DFT results

gaseous MoCl(NCMe)2⁺, quintet, cation of: bis(acetonitrile)chloromolybdenum; ωB97X-D3(BJ); Hirshfeld charge of the molybdenum atom: 0.63 e; Hirshfeld charge of the chlorine atom: -0.23 e; least positive Hirshfeld charge on one acetonitrile ligand: 0.28 e; most positive Hirshfeld charge on one acetonitrile ligand: 0.32 e; Hirshfeld spin population ρ_spin(Mo): 3.50; Hirshfeld spin population ρ_spin(Cl): 0.16
gaseous MoOCl2⁻, doublet, anion of: dichlorooxomolybdenum; ωB97X-D3(BJ); Hirshfeld charge of the molybdenum atom: 0.22 e; Hirshfeld charge of the oxygen atom: -0.42 e; Hirshfeld atomic charge of each Cl: -0.40 e; Hirshfeld spin population ρ_spin(Mo): 0.92; Hirshfeld spin population ρ_spin(O): -0.03; Hirshfeld N_α − N_β for each Cl atom: 0.06